HISS predicts that the Pd_Rh defect in V-Rh-Pt compound V₆RhPt (No. 200) (1 in 4) has a density of states within about 0.4 eV of the Fermi level of 0.650 states/eV per atom. HISS predicts that the (001) facet of bismuth oxyselenide (Bi₂O₂Se) (No. 15) (8.6 Å film) has a calculated band gap of 3.0 eV. PET-OMat-S (machine-learned potential) gives a neutral P-on-Br antisite in Zn2PBr (I-42d) (32-atom cell, from the pure elements) a formation energy of 2.5 eV. PBEsol+D3(BJ) gives the (11-20) surface of In2Al3P5 (R3m) (4.0 Å film) an electron affinity of 3.8 eV. HSE06 hybrid DFT predicts that a (110) surface slab of Sc-Co-Ga compound Sc₂CoGa (about 9 Å thick) (remark: not the ground state) has a density of states within about 0.2 eV of the Fermi level of 0.259 states/eV per atom, a spin polarisation near the Fermi level of -21.21 % and a largest spin moment on one atom of 1.797 μB. DFT-LDA predicts that the (110) facet of Y-Zn-Al compound Y₄ZnAl₃ (No. 123) (5.0 Å film) (remark: doubtful) has a density of states within about 0.2 eV of the Fermi level of 0.759 states/eV per atom. r2SCAN meta-GGA predicts that a two-dimensional (2D) nanosheet of YFBr₂ (No. 71) (4 layers) has an electron affinity of 3.6 eV. HSE06 hybrid DFT gives Cl substituting for O (site 3 of 4) in Bi2GeO5 (Cm) (1 in 20) a calculated widest gap near the Fermi level of 2.797 eV and a calculated gap between filled and empty levels of 0.000 eV. When Bi2GeO5 (orthorhombic, Cmc21) is measured, the optical gap is 3.35 eV (powder, nanostructure, from absorption edge near 370 nm, nanosheet microflowers, UV-vis diffuse reflectance).